{"compound": "Ca2Ni4InSb3", "space_group": "C222", "system": "Ba substituting for Ca, 1 in 6", "method": "AM05", "remark": "doubtful: it includes the strain energy of another functional's geometry", "substitution energy [eV]": 0.1}
{"compound": "Ta2VSi2", "space_group": "P4/mbm", "system": "Hf substituting for V, 1 in 6", "method": "r²SCAN", "substitution energy [eV]": -0.1}
{"compound": "Ni5As", "space_group": "C2/m", "system": "Sb substituting for As, 1 in 6", "method": "N12", "remark": "doubtful: it includes the strain energy of another functional's geometry", "substitution energy [eV]": 0.5}
{"compound": "sodium silver lead chloride (Na2AgPbCl6)", "space_group": "R3", "system": "F dopant on a Cl site (site 2 of 2), on 1 of 24 sublattice sites", "method": "r2SCAN+SOC", "remark": "doubtful: it includes the strain energy of another functional's geometry", "substitution energy [eV]": -1.5}
{"compound": "β-Al2TiO5", "space_group": "Cmcm", "system": "Ru substituting for Ti, 1 in 6", "method": "r²SCAN", "substitution energy [eV]": 7.7}
{"compound": "gahnite (ZnAl2O4)", "system": "Pd dopant on an Al site, on 1 of 8 sublattice sites", "method": "r²SCAN", "substitution energy [eV]": 7.8}
{"compound": "yttrium cobalt silicide (YCo9Si2)", "space_group": "I41/amd", "system": "Pt dopant on a Co site (12-fold site), on 1 of 18 sublattice sites", "method": "GGA-PBEsol", "substitution energy [eV]": -0.7}
{"compound": "barium lanthanum zinc sulfide (BaLa2ZnS5)", "space_group": "I4/mcm", "system": "Y dopant on a La site, on 1 of 8 sublattice sites", "method": "r²SCAN", "substitution energy [eV]": 0.6}
{"compound": "intermetallic Y3Au7Ga4", "space_group": "P-1", "system": "Hg dopant on a Ga site (5-fold site), on 1 of 8 sublattice sites", "method": "r2SCAN+D3(BJ)", "substitution energy [eV]": 0.9}
{"compound": "rock-salt ScN", "system": "Ti dopant on a Sc site, on 1 of 16 sublattice sites", "method": "GGA-PBEsol", "substitution energy [eV]": 0.0}
{"compound": "zircon LuVO4", "system": "Cd dopant on a vanadium site, on 1 of 6 sublattice sites", "method": "SOGGA11", "remark": "doubtful: it includes the strain energy of another functional's geometry", "substitution energy [eV]": 12.1}
{"compound": "Cu2CdSnS3Se", "space_group": "Cm", "system": "Sb dopant on a Sn site, on 1 of 4 sublattice sites", "method": "DFT-LDA", "remark": "doubtful: it includes the strain energy of another functional's geometry", "substitution energy [eV]": 1.3}
{"compound": "Ge11Si", "space_group": "C2", "system": "Ga dopant on a Ge site (site 1 of 6), on 1 of 44 sublattice sites", "method": "SevenNet-0+D3(BJ) (machine-learned potential)", "substitution energy [eV]": 0.1}
{"compound": "AgPbAsS3", "space_group": "P21/c", "system": "Cl substituting for S (3-fold site), 1 in 12", "method": "r2SCAN+rVV10", "substitution energy [eV]": -0.1}
{"compound": "Nb4Al2CN", "space_group": "P-3m1", "system": "Ta dopant on a Nb site (next to 3 C), on 1 of 16 sublattice sites", "method": "PET-OMAD-S (machine-learned potential)", "substitution energy [eV]": -0.1}
{"compound": "cadmium mercury zinc selenide (CdHg2Zn2Se5)", "space_group": "F222", "system": "As dopant on a Se site (next to 2 Hg and 2 Zn), on 1 of 15 sublattice sites", "method": "PET-OMat-S (machine-learned potential)", "substitution energy [eV]": 1.3}
{"compound": "3C-SiC", "system": "Mg dopant on a Si site, on 1 of 27 sublattice sites", "method": "r²SCAN", "substitution energy [eV]": 4.3}
{"compound": "intermetallic HfPtGa", "space_group": "P-62c", "system": "Ta dopant on a Hf site, on 1 of 12 sublattice sites", "method": "GGA-PBEsol", "substitution energy [eV]": 1.3}
{"compound": "B2 RuAl", "space_group": "Pm-3m", "system": "Pt dopant on an Al site, on 1 of 16 sublattice sites", "method": "TM", "substitution energy [eV]": 1.8}
{"compound": "MgB7", "space_group": "Imma", "system": "Hg substituting for B (site 1 of 5), 1 in 28", "method": "r²SCAN", "substitution energy [eV]": 7.7}
{"compound": "delafossite AgAlO2", "space_group": "R-3m", "system": "As dopant on an Al site, on 1 of 16 sublattice sites", "method": "TM", "remark": "doubtful: it includes the strain energy of another functional's geometry", "substitution energy [eV]": 6.5}
{"compound": "strontium tantalum niobium oxide (Sr2TaNb4O9)", "space_group": "P4/mmm", "system": "C dopant on an O site (next to 2 Ta), on 1 of 18 sublattice sites", "method": "GGA-PBEsol", "substitution energy [eV]": 5.4}
{"compound": "Pt3Al", "space_group": "P4/mbm", "system": "Y substituting for Pt (site 2 of 3), 1 in 24", "method": "r²SCAN", "substitution energy [eV]": -1.4}
{"compound": "manganese iron molybdenum oxide (Mn2FeMoO6)", "space_group": "R3", "system": "Cl dopant on an O site (site 1 of 2), on 1 of 24 sublattice sites", "method": "vdW-DF-cx", "remark": "doubtful: it includes the strain energy of another functional's geometry", "substitution energy [eV]": 3.1}